Simulation summary

## TaN (tantalum nitride) (P-6m2), dissolved Al, chemical-potential range limited by precipitation of the pure elements or by vacancies forming spontaneously, without other compounds as competing phases
RPBE on r²SCAN geometries results
remark: the same calculation in r2SCAN missed its lab check; this route is in doubt
equilibrium activation energy of diffusion by Ta vacancies, from its most stable site (Ta-rich): 5.68 eV
equilibrium activation energy of diffusion by Ta vacancies, from its most stable site (N-rich): 3.79 eV